Q: What does r2SCAN give for orthorhombic CaMg4Zn2 in #65?
A: The elastic constant (C44) is 31.8 GPa, the elastic constant (C55) is 39.1 GPa and the elastic constant (C66) is 34.1 GPa.